Task: estimate the PBEsol result for BaRhO2 (barium rhodium oxide) (space group Cmcm).
Answer: volume 16 Å³ per atom

Task: estimate the LAK result for the Cd-Cu compound Cd5Cu (space group P4/mmm).
Answer: DOS near EF (about ±0.2 eV) 0.346 states/eV per atom

Task: estimate the TM result for the Ti-Nb-Mo-Al compound TiNbMoAl (space group P4mm).
Answer: volume 16 Å³ per atom

Task: estimate the vdW-DF3-opt1 result for SnGe (space group P-3m1) (at 2 GPa) (remark: without LO-TO splitting).
Answer: maximum zone-center phonon frequency (no LO-TO splitting) 242 1/cm

Q: What does r2SCAN give for BeHg2ZnTe4 (beryllium mercury zinc telluride) (space group R3m) (+1.2% biaxial strain in the (10-10) plane)?
A: The lowest optical-branch frequency at the BZ center (negative for an imaginary mode) is 17.88 1/cm.

Q: What does HSE06 give for V3Mo5 (space group P4/mmm) (at 16 GPa) (remark: doubtful: the average over energy may be far from the value at the Fermi level itself, and can even change the other way)?
A: The DOS near EF (about ±0.2 eV) is 0.424 states/eV per atom.

Task: estimate the optB86b-vdW+SOC result for the Re-Ag compound ReAg8 (space group I4/mmm).
Answer: magnetic moment per atom 0.2 μB/atom

Task: estimate the LDA result for ZnBeSTe (space group R3m) (-0.8% uniaxial strain along [0001]).
Answer: theoretical electronic band gap 0.8 eV